Simulation summary

r2SCAN+rVV10 predicts that Sr2CuGaO3S (P4/nmm) has a LTC in the direction of easiest heat flow at 300 K from the phonon Boltzmann equation at the r2SCAN level of 4.03 W/(m·K).